DFT results

[r2SCAN+rVV10] Pd5InSb (P4/mmm): formation energy per atom = -0.52 eV atom⁻¹
[rSCAN] TiRu2 (Cmmm) (remark: doubtful: it includes the strain energy of another functional's geometry): formation energy per atom = -0.29 eV atom⁻¹